Computed values

When a surface N atom (bonded to 2 Si, and to C of the adsorbate; 0.3 Å below the adsorbate-free surface's top heavy atom) beside intact adsorbed C2H4 on adsorbate-free β-Si3N4(0001) (adsorbate coverage of 0.67 per nm²) is calculated with r2SCAN ΔSCF on r2SCAN+rVV10 geometries (remark: its lab check passed, but had no case like this; the surface is metastable, as it has a lower form), the N 1s core-level binding energy (CLBE, from the surface's pre-adsorption vacuum level, aligned to one measured peak) is 404.03 eV, the ΔEB(N 1s) relative to the substrate line is 1.39 eV, the ΔBE_initial(N 1s) vs. substrate peak is 1.38 eV and the final-state component of the N 1s CLS (referenced to the substrate line) is 0.01 eV.